DFT results

| crystal | space group | system | functional | E_surf [J m-2] |
|---|---|---|---|---|
| Ta3Al2C | P4132 | (001) surface, 3.5 Å thick | DFT (PBEsol) | 3.08 |
| Cs3Au2Br | P4/mmm | (110) surface, 5.9 Å thick | PET-OMat-S (machine-learned potential) | 0.11 |